Computed values

Task: estimate the hybrid DFT (HSE06) result for interstitial F next to interstitial H in monoclinic HfO2 in P21/c (charge +1, spin 1/2, about C1 symmetry, nucleus: O with 3 Hf at 2.07 to 2.16 Å and 1 O at 2.23 Å, 2.23 Å from the atom with the most spin).
Answer: isotropic ¹⁷O hyperfine coupling a -54.2 MHz, axial ¹⁷O hyperfine coupling b (A∥ = a + 2b) -34.5 MHz, quadrupole coupling eQVzz/h of ¹⁷O -3.00 MHz, field-gradient asymmetry η 0.65, net spin on the atom (in its Voronoi cell) 0.203 electrons and net s spin on the atom (in its PAW sphere) 0.008 electrons